Relaxed structures from a DFT study of these cases:
- an O vacancy with added F near the interface of amorphous SiO2 on monolayer MoS2
- an O vacancy near the interface of amorphous SiO2 on monolayer MoS2

They can include metastable forms and reference structures, such as a clean host or a free molecule. Learned potentials proposed many of the starting structures, and made any amorphous part.

A periodic cell (FH8Mo16O86S32Si41, net moment 1 μB), relaxed in r2SCAN+rVV10:
184
Lattice="12.6898 0 0 0 10.9897 0 0 0 22.2049" pbc="T T T"
S 0.753 0.029 1.572
S 3.919 0.034 1.575
S 7.085 0.032 1.575
S 10.264 0.022 1.562
S 2.338 2.788 1.57
S 5.51 2.784 1.577
S 8.679 2.775 1.571
S 11.856 2.779 1.561
S 0.756 5.534 1.573
S 3.925 5.529 1.585
S 7.087 5.518 1.586
S 10.267 5.525 1.573
S 2.351 8.272 1.609
S 5.507 8.274 1.579
S 8.68 8.278 1.577
S 11.85 8.266 1.577
Mo 0.752 1.865 3.119
Mo 3.921 1.869 3.124
Mo 7.095 1.863 3.13
Mo 10.268 1.856 3.117
Mo 2.336 4.613 3.133
Mo 5.506 4.608 3.139
Mo 8.684 4.604 3.127
Mo 11.854 4.614 3.119
Mo 0.745 7.358 3.135
Mo 3.932 7.355 3.145
Mo 7.1 7.358 3.124
Mo 10.261 7.355 3.128
Mo 2.337 10.116 3.139
Mo 5.502 10.109 3.134
Mo 8.673 10.101 3.123
Mo 11.852 10.102 3.121
S 11.856 2.784 4.648
S 0.742 0.04 4.682
S 3.92 0.049 4.681
S 7.092 0.032 4.684
S 10.256 0.02 4.654
S 2.334 2.778 4.681
S 5.508 2.775 4.688
S 8.69 2.771 4.681
S 0.744 5.524 4.686
S 3.922 5.521 4.696
S 7.101 5.524 4.684
S 10.266 5.521 4.677
S 2.337 8.279 4.692
S 5.523 8.274 4.682
S 8.677 8.271 4.682
S 11.846 8.275 4.684
O 11.114 1.304 7.075
H 4.362 8.71 7.288
O 4.525 9.652 7.381
H 10.736 0.525 7.5
O 11.006 3.914 7.598
O 0.644 2.614 7.847
O 11.159 6.611 7.809
H 12.087 6.863 7.759
H 10.215 8.353 7.761
O 9.666 9.154 7.782
Si 11.698 2.504 8
O 7.131 9.75 8.003
Si 5.621 10.056 8.519
Si 10.893 5.197 8.609
O 3.103 1.961 8.797
Si 8.388 9.07 8.788
O 5.374 0.624 8.852
Si 1.549 2.182 9.147
O 9.385 5.258 9.154
O 8.101 7.537 9.196
O 5.429 3.15 9.4
O 6.723 5.343 9.435
Si 4.545 1.818 9.555
O 11.38 2.17 9.563
O 0.868 0.787 9.692
O 12.062 4.984 9.686
Si 8.125 6.05 9.814
O 5.445 9.148 9.834
O 4.155 5.308 10.102
O 8.624 9.926 10.131
Si 5.562 4.538 10.22
O 1.37 3.324 10.289
O 1.676 5.93 10.339
Si 12.097 0.975 10.411
O 11.113 10.681 10.393
Si 0.64 4.729 10.653
O 3.463 7.733 10.718
Si 3.132 6.192 10.975
Si 4.416 8.96 11.062
Si 9.634 10.717 11.093
O 9.174 1.289 11.207
O 4.314 1.658 11.152
O 3.452 10.247 11.204
O 8.208 5.96 11.415
O 5.816 4.402 11.812
O 12.392 1.385 11.941
O 10.689 5.937 11.911
Si 3.67 0.558 12.154
O 0.27 4.816 12.22
O 7.049 2.257 12.422
O 9.277 3.686 12.404
O 5.314 8.756 12.392
Si 8.673 2.187 12.476
Si 9.285 5.332 12.456
O 0.719 9.972 12.493
O 3.189 5.867 12.568
O 9.633 10.066 12.579
O 2.261 1.106 12.714
O 0.008 7.422 12.774
Si 0.739 0.569 12.879
Si 11.99 5.956 12.901
Si 6.13 3.426 13.056
O 4.669 0.108 13.343
Si 0.796 8.65 13.443
O 7.186 10.36 13.455
O 2.355 8.164 13.577
Si 5.675 9.837 13.561
O 9.028 1.288 13.791
O 4.788 2.867 13.777
Si 8.739 10.666 13.819
O 9.003 5.897 13.925
Si 2.858 6.664 13.945
O 6.968 4.156 14.248
O 0.217 0.758 14.388
O 11.464 5.599 14.358
O 1.667 5.936 14.799
F 10.811 7.833 14.767
O 4.198 6.763 14.861
O 0.332 9.155 14.918
O 5.447 9.12 14.979
Si 10.063 6.419 15.084
O 9.097 10.035 15.234
Si 4.282 2.968 15.321
O 2.938 3.823 15.343
Si 0.467 10.635 15.545
Si 4.78 7.918 15.834
O 3.992 1.507 15.93
Si 6.968 3.895 15.858
O 8.795 7.392 15.878
Si 1.842 4.819 15.965
O 1.984 10.82 16.046
O 7.791 2.525 16.182
O 5.402 3.693 16.243
O 10.212 5.414 16.396
Si 8.934 8.896 16.379
O 0.591 3.892 16.454
O 3.582 8.56 16.726
O 12.159 10.925 16.747
O 7.607 5.047 16.785
Si 2.888 0.848 16.9
O 5.881 7.362 16.893
O 9.9 1.215 17.122
O 2.385 5.561 17.314
O 10.244 8.995 17.333
O 7.605 9.319 17.288
Si 8.667 2.182 17.513
Si 9.093 5.066 17.483
O 1.997 1.981 17.622
Si 11.297 0.796 17.796
Si 0.739 2.987 17.814
Si 6.525 8.344 18.031
O 3.623 10.945 18.022
O 9.265 3.568 18.105
Si 3.712 9.335 18.146
O 12.122 2.132 18.207
H 7.423 0.607 18.458
O 7.748 1.49 18.659
O 9.26 6.066 18.735
O 5.225 9.075 18.712
O 12.412 8.556 18.8
Si 10.909 9.173 18.778
Si 2.054 5.336 18.896
O 1.119 4.006 19.022
O 2.475 8.839 19.065
O 11.036 10.783 19.064
H 4.165 4.748 19.281
O 7.314 7.662 19.265
O 1.25 6.57 19.539
Si 1.083 8.176 19.586
O 3.444 5.199 19.727
Si 8.806 7.224 19.741
O 9.906 8.424 19.834
O 0.844 8.702 21.109
H 8.125 5.879 21.348
O 8.7 6.644 21.261
H 1.645 8.783 21.634

A periodic cell (FH8Mo16O86S32Si41, charge +1), relaxed in r2SCAN+rVV10:
184
Lattice="12.6898 0 0 0 10.9897 0 0 0 22.2049" pbc="T T T"
S 10.314 0.004 1.546
S 11.906 2.758 1.542
S 0.809 5.513 1.55
S 10.315 5.506 1.549
S 0.806 0.007 1.556
S 3.973 0.011 1.56
S 7.138 0.012 1.56
S 2.392 2.763 1.553
S 5.56 2.76 1.563
S 8.729 2.753 1.554
S 3.976 5.509 1.566
S 7.138 5.499 1.567
S 11.901 8.247 1.558
S 2.401 8.25 1.573
S 5.556 8.256 1.561
S 8.729 8.259 1.557
Mo 0.802 1.846 3.1
Mo 3.971 1.845 3.109
Mo 7.147 1.842 3.112
Mo 10.319 1.837 3.099
Mo 2.386 4.591 3.109
Mo 5.555 4.587 3.119
Mo 8.734 4.585 3.105
Mo 11.904 4.595 3.093
Mo 0.802 7.341 3.106
Mo 3.977 7.338 3.122
Mo 7.149 7.339 3.104
Mo 10.311 7.335 3.103
Mo 2.39 10.085 3.114
Mo 5.555 10.087 3.116
Mo 8.726 10.082 3.106
Mo 11.901 10.082 3.101
S 10.313 0.003 4.638
S 11.907 2.768 4.626
S 10.319 5.502 4.649
S 0.795 0.017 4.656
S 3.971 0.019 4.663
S 7.145 0.011 4.664
S 2.384 2.758 4.66
S 5.559 2.754 4.667
S 8.742 2.753 4.659
S 0.795 5.505 4.657
S 3.97 5.502 4.671
S 7.151 5.504 4.66
S 8.729 8.25 4.657
S 2.386 8.255 4.669
S 5.57 8.253 4.661
S 11.9 8.252 4.656
O 11.072 1.396 7.093
O 4.474 9.481 7.449
H 10.724 0.614 7.535
H 4.311 8.536 7.517
O 10.968 3.998 7.614
H 12.008 6.966 7.748
H 10.149 8.247 7.706
O 9.609 9.058 7.691
O 0.628 2.703 7.801
O 11.089 6.68 7.773
O 7.102 9.717 7.912
Si 11.685 2.597 8.002
Si 5.613 10.063 8.464
O 5.323 0.655 8.605
Si 10.861 5.284 8.621
O 3.119 2.08 8.717
Si 8.363 9.078 8.733
Si 1.568 2.288 9.087
O 9.376 5.337 9.23
O 8.057 7.596 9.302
Si 4.565 1.815 9.442
O 5.523 3.109 9.407
O 6.706 5.38 9.528
O 11.414 2.287 9.578
O 12.092 5.136 9.642
O 0.902 0.897 9.66
Si 8.102 6.104 9.907
O 5.563 9.357 9.906
O 8.653 10.053 9.979
O 1.395 3.446 10.212
O 4.113 5.123 10.18
Si 5.585 4.478 10.271
O 1.726 6.059 10.303
O 11.139 10.789 10.329
Si 12.136 1.072 10.396
Si 0.683 4.853 10.581
O 3.754 7.637 10.581
O 4.341 1.514 11.015
Si 3.196 6.189 10.961
Si 9.646 10.786 10.998
Si 4.526 8.941 11.065
O 9.158 1.34 11.194
O 3.422 10.103 11.266
O 8.194 6.003 11.517
O 12.436 1.444 11.934
O 5.868 4.345 11.857
O 10.677 5.883 11.905
Si 3.7 0.486 12.089
O 0.336 4.915 12.157
O 5.396 8.722 12.41
O 9.639 10.059 12.449
O 7.043 2.192 12.538
Si 8.667 2.167 12.511
O 9.226 3.683 12.451
Si 9.281 5.318 12.511
O 0.654 10.007 12.494
O 2.312 1.086 12.639
O 3.163 5.969 12.571
Si 0.781 0.605 12.859
Si 11.984 5.943 12.867
O 12.511 7.481 12.887
Si 6.116 3.38 13.123
O 4.746 0.112 13.268
Si 0.675 8.711 13.48
O 7.253 10.315 13.52
O 2.223 8.208 13.618
Si 5.724 9.835 13.559
O 9.103 1.241 13.785
O 4.728 2.85 13.778
Si 8.824 10.618 13.758
O 9.15 5.849 14.025
Si 2.781 6.72 13.959
O 6.918 4.113 14.343
O 11.482 5.422 14.304
O 0.351 0.85 14.386
O 1.59 5.968 14.791
O 4.117 6.824 14.878
O 0.123 9.256 14.908
O 5.419 9.157 14.98
O 9.332 9.909 15.095
Si 4.15 2.937 15.297
O 2.865 3.876 15.312
Si 10.243 6.138 15.3
Si 0.327 10.722 15.562
O 3.731 1.476 15.834
O 9.103 7.34 15.834
Si 4.75 7.961 15.836
Si 6.845 3.829 15.949
F 11.447 7.054 15.926
Si 1.769 4.854 15.962
O 7.659 2.462 16.323
O 5.271 3.587 16.279
Si 9.099 8.872 16.314
O 1.757 10.759 16.301
O 0.518 3.925 16.447
O 10.031 4.93 16.392
O 11.877 0.147 16.587
O 3.587 8.628 16.75
O 7.455 5.002 16.882
O 5.877 7.384 16.864
Si 2.741 0.864 16.953
O 7.692 9.26 17.078
O 2.312 5.593 17.314
O 10.318 9.066 17.345
O 9.654 1.145 17.45
Si 8.945 4.907 17.57
O 1.894 2.029 17.684
Si 8.396 2.108 17.735
Si 0.627 3.044 17.826
Si 11.178 0.847 17.85
Si 6.602 8.393 17.928
O 3.625 0.045 18.029
Si 3.782 9.425 18.148
O 11.989 2.21 18.206
O 8.956 3.494 18.378
H 6.815 0.722 18.522
O 9.285 6.068 18.634
O 5.351 9.221 18.602
O 12.573 8.586 18.733
O 7.366 1.457 18.804
Si 11.049 9.159 18.761
Si 2.034 5.335 18.903
O 0.992 4.084 19.022
O 2.604 8.895 19.13
O 11.194 10.762 19.093
H 4.098 4.548 19.178
O 7.424 7.762 19.173
O 1.377 6.612 19.637
Si 1.206 8.212 19.606
O 3.437 5.046 19.668
Si 8.884 7.233 19.665
O 10.065 8.354 19.796
O 0.929 8.696 21.148
H 8.096 5.916 21.244
O 8.722 6.642 21.178
H 0.742 9.635 21.239

A periodic cell (FH8Mo16O86S32Si41, charge +2, net moment 1 μB), relaxed in r2SCAN+rVV10:
184
Lattice="12.6898 0 0 0 10.9897 0 0 0 22.2049" pbc="T T T"
S 0.513 0.03 1.48
S 3.694 0.034 1.481
S 6.861 0.036 1.502
S 10.027 0.029 1.491
S 2.107 2.789 1.48
S 5.285 2.787 1.499
S 8.448 2.782 1.505
S 11.618 2.784 1.484
S 0.521 5.532 1.49
S 3.699 5.532 1.501
S 6.86 5.527 1.522
S 10.036 5.527 1.514
S 2.115 8.265 1.499
S 5.281 8.276 1.501
S 8.448 8.281 1.517
S 11.614 8.268 1.497
Mo 0.518 1.867 3.028
Mo 3.687 1.871 3.031
Mo 10.037 1.86 3.045
Mo 2.105 4.615 3.04
Mo 11.626 4.616 3.044
Mo 0.518 7.364 3.039
Mo 2.1 10.105 3.026
Mo 5.271 10.11 3.047
Mo 11.618 10.106 3.037
Mo 6.863 1.865 3.055
Mo 5.272 4.612 3.059
Mo 8.452 4.611 3.061
Mo 3.695 7.363 3.054
Mo 6.864 7.366 3.058
Mo 10.03 7.357 3.057
Mo 8.443 10.109 3.054
S 0.519 0.037 4.578
S 3.675 0.041 4.568
S 6.854 0.032 4.601
S 10.035 0.028 4.582
S 2.104 2.781 4.582
S 5.269 2.775 4.599
S 8.457 2.773 4.605
S 11.632 2.783 4.564
S 0.523 5.53 4.592
S 3.686 5.529 4.603
S 6.862 5.529 4.609
S 10.042 5.523 4.608
S 2.103 8.284 4.593
S 5.276 8.286 4.604
S 8.448 8.278 4.611
S 11.625 8.279 4.595
O 11.177 1.251 7.028
O 4.921 10.329 7.193
H 4.103 10.828 7.287
H 10.8 0.466 7.447
O 11.275 3.846 7.576
O 11.452 6.544 7.645
H 12.372 6.824 7.606
O 0.814 2.366 7.78
H 10.36 8.403 7.789
O 9.763 9.166 7.819
Si 11.863 2.386 7.971
O 7.278 9.822 8.16
Si 11.208 5.177 8.528
Si 5.785 10.281 8.58
O 3.282 1.693 8.815
Si 8.507 9.015 8.855
Si 1.712 1.967 9.099
O 9.733 5.304 9.142
O 8.188 7.448 9.1
O 5.7 0.762 9.274
O 11.544 2.077 9.538
O 5.248 3.365 9.508
O 7.132 5.069 9.534
O 12.4 5.025 9.596
O 5.214 9.167 9.594
O 0.986 0.627 9.704
Si 4.642 1.898 9.738
Si 8.418 6.005 9.789
O 2.158 5.723 10.145
O 1.572 3.176 10.165
Si 5.794 4.647 10.336
O 4.735 5.854 10.268
O 8.786 9.703 10.286
Si 12.228 0.887 10.428
Si 1.006 4.654 10.489
O 11.213 10.62 10.46
O 3.309 7.915 10.883
Si 3.384 6.321 11.006
Si 4.394 9.087 10.981
O 9.206 1.19 11.203
O 3.533 10.432 11.199
Si 9.745 10.634 11.177
O 4.306 1.847 11.322
O 8.578 6.088 11.392
O 12.535 1.333 11.945
O 5.979 4.41 11.931
O 0.682 4.789 12.055
O 10.964 5.646 12.161
O 5.448 8.885 12.203
Si 3.747 0.647 12.264
O 9.248 3.643 12.322
Si 8.675 2.132 12.424
O 7.048 2.161 12.392
Si 9.437 5.25 12.475
O 3.307 5.902 12.584
O 0.857 9.914 12.559
O 9.781 10.09 12.71
O 0.205 7.321 12.829
Si 0.823 0.517 12.946
O 2.337 1.092 12.903
Si 12.395 5.779 12.881
Si 6.196 3.338 13.115
O 4.786 0.12 13.386
Si 0.927 8.599 13.513
Si 5.78 9.825 13.494
O 7.304 10.333 13.491
O 2.475 8.133 13.742
O 9.068 1.35 13.795
O 4.829 2.857 13.852
O 9.065 5.78 13.949
Si 8.824 10.731 13.879
Si 2.966 6.607 14.004
O 7.107 3.935 14.333
O 0.206 0.679 14.424
O 12.125 5.173 14.379
F 10.817 7.589 14.592
O 1.75 5.844 14.83
O 5.54 8.991 14.847
O 4.287 6.651 14.947
O 0.341 9.077 14.955
Si 9.657 6.675 15.14
Si 4.34 2.894 15.405
O 9.166 10.238 15.365
O 3.062 3.83 15.526
Si 0.418 10.564 15.59
O 8.539 7.709 15.691
Si 4.876 7.887 15.816
O 3.954 1.422 15.935
Si 7.069 3.712 15.94
Si 1.886 4.773 16.064
O 1.878 10.8 16.219
O 5.513 3.515 16.342
O 7.891 2.371 16.364
O 10.176 5.747 16.356
O 0.654 3.795 16.518
Si 8.817 9.114 16.459
O 3.685 8.591 16.668
O 11.999 10.801 16.709
O 7.726 4.938 16.776
O 5.964 7.384 16.919
Si 2.888 0.806 16.976
O 2.299 5.581 17.423
O 10.106 8.878 17.412
O 7.497 9.471 17.357
O 9.84 1.016 17.535
Si 9.21 5.068 17.456
Si 8.802 2.227 17.702
O 2.104 1.98 17.759
Si 11.349 0.635 17.923
Si 0.782 2.91 17.894
O 9.668 3.587 17.899
Si 6.509 8.38 18.09
Si 3.708 9.278 18.136
O 3.655 10.893 18.069
O 12.214 1.961 18.255
O 12.415 8.272 18.637
O 9.247 5.977 18.776
O 5.173 8.979 18.805
Si 10.956 8.975 18.78
O 2.413 8.747 18.946
H 7.182 1.367 18.965
O 7.866 2.039 19.021
Si 2.036 5.265 19.008
O 1.053 3.964 19.102
O 11.254 10.546 19.158
H 4.116 4.525 19.301
O 7.392 7.708 19.259
Si 1.067 8.077 19.546
O 3.447 5.024 19.777
O 1.325 6.502 19.767
Si 8.824 7.155 19.774
O 10.009 8.265 19.91
O 0.762 8.74 21.015
H 0.423 9.641 20.976
H 7.987 5.829 21.305
O 8.616 6.556 21.277

A periodic cell (FH8Mo16O86S32Si41, net moment 1 μB), relaxed in r2SCAN+rVV10:
184
Lattice="12.6898 0 0 0 10.9897 0 0 0 22.2049" pbc="T T T"
S 2.473 2.748 1.542
S 5.646 2.743 1.542
S 8.819 2.735 1.534
S 11.994 2.74 1.532
S 0.893 5.495 1.543
S 7.226 5.483 1.547
S 10.407 5.488 1.536
S 8.819 8.245 1.546
S 0.888 10.983 1.547
S 4.055 10.984 1.546
S 7.226 10.982 1.541
S 10.405 10.975 1.535
S 4.059 5.489 1.552
S 2.487 8.233 1.586
S 5.644 8.236 1.551
S 11.985 8.23 1.55
Mo 0.889 1.827 3.097
Mo 4.06 1.83 3.096
Mo 7.234 1.825 3.096
Mo 10.405 1.821 3.09
Mo 2.473 4.574 3.107
Mo 5.644 4.569 3.105
Mo 8.823 4.566 3.092
Mo 11.992 4.575 3.088
Mo 0.882 7.317 3.111
Mo 4.069 7.312 3.117
Mo 7.239 7.319 3.097
Mo 10.399 7.318 3.099
Mo 2.474 10.078 3.115
Mo 5.643 10.073 3.105
Mo 8.814 10.065 3.097
Mo 11.99 10.065 3.099
S 11.991 2.749 4.632
S 10.401 5.482 4.644
S 10.395 10.975 4.637
S 0.879 0.002 4.665
S 4.06 0.012 4.658
S 2.473 2.739 4.658
S 5.648 2.737 4.658
S 8.825 2.736 4.652
S 0.878 5.484 4.663
S 4.062 5.48 4.669
S 7.24 5.483 4.653
S 2.473 8.238 4.669
S 5.66 8.234 4.655
S 8.815 8.233 4.656
S 11.982 8.234 4.663
S 7.232 10.988 4.658
H 4.706 8.719 6.906
O 11.023 1.402 7.138
H 11.745 6.756 7.178
O 4.475 9.505 7.412
H 10.759 0.555 7.513
O 10.957 3.999 7.642
O 10.961 6.683 7.732
H 10.141 8.352 7.662
O 9.621 9.172 7.726
O 0.587 2.724 7.877
O 7.085 9.818 7.948
Si 11.644 2.589 8.031
Si 5.565 10.073 8.459
Si 10.776 5.303 8.591
O 5.208 0.641 8.693
Si 8.337 9.112 8.706
O 3.056 2.169 8.854
O 7.982 7.596 9.148
Si 1.498 2.353 9.18
O 9.271 5.323 9.165
O 5.476 3.117 9.439
Si 4.508 1.833 9.51
O 6.557 5.428 9.451
O 11.366 2.294 9.622
O 11.91 5.218 9.742
O 0.88 0.937 9.752
Si 7.988 6.118 9.767
O 5.501 9.31 9.882
O 8.63 9.956 10.052
O 3.998 5.101 10.249
O 1.238 3.507 10.307
Si 5.497 4.507 10.254
Si 12.095 1.091 10.44
O 1.6 6.088 10.428
O 11.13 10.783 10.355
Si 0.51 4.913 10.661
O 3.687 7.623 10.699
Si 3.093 6.18 11.032
Si 9.634 10.75 11.001
O 4.339 1.544 11.098
Si 4.502 8.934 11.076
O 9.115 1.3 11.165
O 3.421 10.117 11.309
O 8.079 6.028 11.375
O 5.857 4.364 11.838
O 12.386 1.454 11.991
Si 3.696 0.491 12.141
O 0.091 4.983 12.234
O 10.432 6.054 12.219
O 9.127 3.685 12.345
O 5.414 8.742 12.406
O 6.983 2.149 12.476
Si 8.609 2.147 12.452
Si 9.023 5.313 12.467
O 0.651 10.041 12.542
O 9.662 10.069 12.475
O 3.068 5.938 12.644
O 2.305 1.102 12.685
Si 0.768 0.641 12.892
O 12.449 7.563 12.921
Si 11.843 6.066 12.996
Si 6.073 3.346 13.062
O 4.742 0.1 13.324
Si 0.651 8.756 13.527
Si 5.742 9.828 13.572
O 7.273 10.315 13.556
O 2.184 8.22 13.678
O 9.069 1.273 13.759
O 4.697 2.845 13.751
Si 8.843 10.638 13.766
O 8.55 5.705 13.991
Si 2.75 6.734 14.018
O 6.924 4.034 14.291
O 0.355 0.88 14.426
O 11.537 5.662 14.519
O 1.59 6.017 14.916
O 4.124 6.831 14.881
O 5.479 9.124 14.992
O 0.076 9.287 14.962
O 9.41 9.939 15.091
Si 4.133 2.944 15.274
O 2.847 3.881 15.271
Si 0.32 10.762 15.607
O 9.722 7.353 15.651
O 3.712 1.495 15.833
Si 4.779 7.945 15.847
Si 6.851 3.804 15.909
Si 10.795 6.143 15.856
Si 1.817 4.856 16.029
O 5.273 3.603 16.23
O 7.639 2.442 16.337
Si 9.355 8.823 16.256
O 1.76 10.761 16.328
O 0.543 3.954 16.51
O 10.114 4.841 16.523
O 11.892 0.249 16.626
O 3.629 8.645 16.747
O 7.503 5.005 16.776
F 11.93 6.649 16.841
O 5.889 7.333 16.876
Si 2.746 0.873 16.969
O 7.896 8.967 16.974
O 10.52 9.085 17.317
O 2.46 5.499 17.374
O 9.654 1.204 17.494
Si 8.911 4.88 17.602
O 1.892 2.027 17.71
Si 8.342 2.09 17.772
Si 11.178 0.907 17.907
Si 0.649 3.066 17.892
Si 6.694 8.338 17.888
O 3.673 0.07 18.016
Si 3.881 9.456 18.132
O 11.985 2.272 18.267
O 8.823 3.499 18.442
H 6.733 0.674 18.519
O 9.242 6.131 18.548
O 5.496 9.316 18.458
O 7.312 1.389 18.796
O 12.686 8.704 18.799
Si 11.144 9.202 18.797
Si 2.106 5.335 18.966
O 1.047 4.094 19.079
O 11.179 10.808 19.121
O 7.43 7.791 19.219
O 2.768 8.894 19.161
H 3.992 4.309 19.605
O 1.445 6.667 19.557
Si 1.326 8.275 19.634
Si 8.908 7.252 19.67
O 10.111 8.351 19.734
O 3.453 5.072 19.823
O 8.828 6.624 21.149
O 1.016 8.805 21.124
H 8.055 6.112 21.405
H 1.704 8.688 21.792

A periodic cell (FH8Mo16O86S32Si41, net moment 1 μB), relaxed in r2SCAN+rVV10:
184
Lattice="12.6898 0 0 0 10.9897 0 0 0 22.2049" pbc="T T T"
S 5.319 2.75 1.485
S 8.486 2.745 1.488
S 11.655 2.75 1.475
S 2.142 2.756 1.471
S 0.557 5.497 1.486
S 3.731 5.495 1.495
S 6.895 5.489 1.509
S 10.078 5.489 1.503
S 2.155 8.221 1.497
S 5.316 8.235 1.494
S 8.485 8.25 1.509
S 11.646 8.227 1.492
S 0.548 10.979 1.469
S 3.729 10.982 1.475
S 6.897 10.986 1.488
S 10.063 10.982 1.48
Mo 0.558 1.829 3.022
Mo 3.725 1.833 3.025
Mo 6.9 1.827 3.045
Mo 10.074 1.825 3.037
Mo 2.143 4.577 3.044
Mo 11.661 4.577 3.043
Mo 0.556 7.324 3.044
Mo 2.136 10.066 3.027
Mo 5.312 10.07 3.045
Mo 8.481 10.072 3.049
Mo 11.653 10.068 3.034
Mo 5.31 4.572 3.054
Mo 8.491 4.57 3.052
Mo 3.733 7.321 3.058
Mo 6.901 7.327 3.056
Mo 10.068 7.32 3.057
S 0.553 0 4.583
S 3.709 0.006 4.57
S 2.14 2.738 4.586
S 5.307 2.734 4.6
S 8.492 2.735 4.604
S 11.67 2.743 4.571
S 0.555 5.493 4.604
S 3.725 5.486 4.611
S 6.901 5.488 4.609
S 10.072 5.483 4.608
S 2.14 8.247 4.603
S 5.316 8.245 4.61
S 8.483 8.243 4.617
S 11.658 8.245 4.601
S 6.894 10.988 4.604
S 10.066 10.981 4.586
H 12.035 6.578 6.973
O 11.093 1.226 7.096
H 4.165 10.771 7.14
O 4.962 10.239 7.208
H 10.789 0.39 7.469
O 11.218 3.826 7.606
O 11.311 6.532 7.608
O 0.758 2.354 7.799
H 10.36 8.418 7.769
O 9.819 9.206 7.928
Si 11.806 2.365 7.983
O 7.31 9.861 8.238
Si 11.167 5.179 8.508
Si 5.793 10.284 8.592
O 3.248 1.716 8.822
Si 8.531 9.031 8.902
Si 1.677 1.986 9.097
O 8.186 7.465 9.127
O 9.735 5.311 9.226
O 5.668 0.775 9.268
O 5.223 3.379 9.507
O 7.117 5.082 9.528
O 11.524 2.093 9.577
O 12.382 5.06 9.564
O 5.247 9.187 9.648
Si 4.612 1.91 9.722
O 0.979 0.65 9.752
Si 8.401 6.018 9.802
O 2.142 5.746 10.138
O 1.551 3.206 10.159
Si 5.776 4.663 10.318
O 4.723 5.875 10.261
O 8.793 9.685 10.362
Si 12.216 0.913 10.455
Si 0.976 4.685 10.457
O 11.222 10.629 10.52
O 3.299 7.933 10.886
Si 3.368 6.338 10.991
Si 4.387 9.099 10.999
O 9.208 1.195 11.234
O 3.518 10.439 11.222
Si 9.752 10.638 11.219
O 4.292 1.86 11.317
O 8.512 6.093 11.416
O 5.959 4.429 11.918
O 12.521 1.368 11.976
O 0.648 4.822 12.027
O 10.93 5.704 12.127
Si 3.736 0.669 12.264
O 9.256 3.66 12.34
O 5.411 8.885 12.251
O 7.047 2.188 12.383
Si 8.673 2.153 12.436
Si 9.418 5.275 12.471
O 3.298 5.918 12.573
O 0.847 9.941 12.567
O 0.187 7.347 12.82
O 9.781 10.116 12.764
O 2.33 1.113 12.919
Si 12.362 5.804 12.86
Si 0.814 0.544 12.958
Si 6.189 3.364 13.099
O 4.776 0.149 13.392
Si 0.914 8.616 13.506
Si 5.757 9.848 13.516
O 7.284 10.351 13.495
O 2.463 8.152 13.731
O 9.036 1.377 13.82
O 4.829 2.873 13.839
O 9.06 5.804 13.95
Si 8.797 10.757 13.905
Si 2.96 6.627 13.99
O 7.096 3.966 14.318
O 12.076 5.2 14.347
O 0.198 0.694 14.438
F 10.797 7.638 14.581
O 1.751 5.863 14.817
O 4.286 6.681 14.927
O 5.518 9.037 14.886
O 0.336 9.086 14.955
Si 9.655 6.704 15.134
Si 4.337 2.918 15.389
O 9.111 10.267 15.394
O 3.035 3.823 15.484
Si 0.432 10.57 15.593
O 8.525 7.728 15.688
Si 4.856 7.904 15.827
O 3.982 1.444 15.933
Si 7.058 3.753 15.928
Si 1.878 4.782 16.041
O 1.916 10.801 16.167
O 5.497 3.571 16.319
O 10.18 5.777 16.343
O 7.867 2.408 16.359
O 0.642 3.81 16.497
Si 8.793 9.123 16.479
O 3.654 8.581 16.683
O 12.043 10.809 16.736
O 7.724 4.978 16.752
O 5.944 7.39 16.922
Si 2.9 0.813 16.95
O 9.858 1.06 17.449
Si 9.206 5.107 17.444
O 2.318 5.574 17.393
O 10.099 8.906 17.401
O 7.477 9.462 17.387
O 2.087 1.976 17.713
Si 8.809 2.252 17.677
Si 11.342 0.658 17.914
Si 0.779 2.922 17.873
O 9.659 3.62 17.87
O 3.663 10.904 18.046
Si 6.483 8.369 18.113
Si 3.682 9.288 18.145
O 12.205 1.988 18.242
O 12.385 8.321 18.634
O 9.245 6.024 18.745
O 5.143 8.976 18.811
Si 10.923 9.007 18.794
O 2.37 8.806 18.945
O 7.918 2.037 19.013
Si 2.038 5.286 18.985
H 7.354 1.261 19.067
O 1.08 3.966 19.074
O 11.188 10.588 19.147
O 7.35 7.681 19.276
H 4.069 4.457 19.438
Si 1.033 8.107 19.549
O 1.287 6.523 19.68
O 3.437 5.096 19.774
Si 8.797 7.154 19.796
O 9.962 8.29 19.894
O 0.736 8.686 21.031
H 0.719 9.634 21.182
O 8.636 6.542 21.272
H 7.842 6.044 21.488
